First-principles data

[r2SCAN+rVV10] Pm-3m FeNi3(100) on Pnnm OsSb2(101): shortest nearest-neighbor distance across the interface = 2.43 angstrom, interface dipole (ID) = 0.43 eV
[r2SCAN] Zr2Rh on H-terminated diamond(110): interface energy per unit area = 0.81 J m⁻²
[r2SCAN+rVV10 with HSE06 band edges] 2D heterostructure PtTeS/PtTeSe (remark: this method failed a lab check: barrier for holes): valence band discontinuity ΔEv (positive if higher in PtTeSe) = 0.669 eV
[r2SCAN+rVV10] hexagonal LaGa2(10-11) deposited on Chevrel-phase Mo3Te4(01-12): work of separation (WoS) = 0.93 J m⁻², shortest nearest-neighbor distance across the interface = 2.76 angstrom, ΔΦ (LaGa2 relative to Mo3Te4) = -1.55 eV
[r2SCAN+rVV10] tetragonal Sr2Nb5O9(001) deposited on hexagonal SrAs(10-10): shortest nearest-neighbor distance across the interface = 2.55 angstrom, interface dipole (ID) = 0.28 eV
[HSE06 with r2SCAN's spin-orbit shift] 2D heterostructure antimonene/PtTe2: computed band gap of PtTe2 = 0.646 eV, computed band gap of antimonene = 1.466 eV
[r2SCAN+rVV10] wurtz-stannite AgCd2GaS4(100) deposited on SiC(100) [F-43m]: shortest nearest-neighbor distance across the interface = 1.75 angstrom
[r2SCAN with HSE06 band edges] Hf2Ni–AlSb(001) interface (remark: this method failed its lab check): n-type SBH = 1.05 eV, p-type SBH = 0.52 eV
[r2SCAN with HSE06 band edges] PtGe2 on β-Ga2O3(001) (remark: this method failed its lab check): n-type SBH = 1.12 eV, p-type SBH = 3.06 eV
[a dielectric-dependent hybrid + spin-orbit coupling] PbZr0.25Ge0.75O3/BaSn0.25Ti0.75O3 on BaSn0.25Ti0.75O3(001) (remark: this method failed a lab check: barrier for electrons): conduction band discontinuity ΔEc (positive if higher in BaSn0.25Ti0.75O3) = -0.369 eV
[r2SCAN+rVV10 with HSE06 band edges] hexagonal Nb5N6(0001)/orthorhombic InS(010) Schottky contact (remark: this method failed a lab check: a barrier's change between two metals on one substrate): n-type SBH = 1.25 eV, p-type SBH = 0.64 eV
[r2SCAN+rVV10] C49 ZrSi2(010) deposited on orthorhombic PbZrO3(001): shortest nearest-neighbor distance across the interface = 2.20 angstrom, interface dipole (ID) = 1.36 eV
[r2SCAN+rVV10] tetragonal Mn3Ga(112) deposited on rhombohedral Al2O3(01-12): shortest nearest-neighbor distance across the interface = 2.14 angstrom, interface dipole (ID) = 0.86 eV
[r2SCAN+rVV10 with HSE06 band edges] Fe(110) in contact with LiAlO2(100): n-type SBH = 2.44 eV
[r2SCAN] hydrogen interstitial at the Ti5Si3(0001)/Si(111) interface, 1.95 × 10¹⁴ atoms per square centimeter (remark: the contact is strongly strained; an idealized interface; this method failed its lab check): ΔE (interstitial in Si bulk minus main interface site) = 1.68 eV, interfacial interstitial energy relative to the main interface site = 0.00 eV, E_rel of an interstitial in the Ti5Si3 interior vs. the main interface site = -0.53 eV
[r2SCAN+rVV10] orthorhombic LaYO3(110) deposited on hexagonal AlN(10-10): work of separation (WoS) = 2.36 J m⁻², shortest nearest-neighbor distance across the interface = 1.75 angstrom, interface dipole (ID) = -1.91 eV